Simulation summary

| Crystal | Space group | experiment | Functional | Remark | Calculated band gap [eV] |
|---|---|---|---|---|---|
| rhombohedral CsF6Nb | R-3 | - | DFT-r2SCAN | - | 6.21 |
| rhombohedral InLiSe2 | R-3m | InLiSe2 (Pna21): band gap 2.86 eV | G0W0 with spin-orbit coupling | - | 1.93 |
| orthorhombic AlCa3Sb3 | Pnma | band gap 0.65 eV | r²SCAN+rVV10 | - | 0.57 |
| K2LiRhH6 | P-3m1 | - | r²SCAN+rVV10 | - | 3.47 |
| cubic CrRe2Ti | Fm-3m | - | DFT-PBE | - | 0.00 |
| LiCa3SiCl3 | Pm-3m | - | DFT-HSE06 | - | 0.63 |
| trigonal HfI2SiZr | P3m1 | - | r²SCAN+rVV10 | - | 0.00 |
| orthorhombic NbO7Sm3 | Ama2 | - | DFT-HSE06 | 4f levels left out | 4.37 |